DFT results

According to r²SCAN, NiPdSi [Pnma] (remark: the crystal is unstable) has an energy to precipitate solid elemental nickel of 0.79 eV per Ni atom.